Simulation summary

MgCdZn₂S₄ (Cm) | PBE+D3(BJ) | formation energy: -0.98 eV atom⁻¹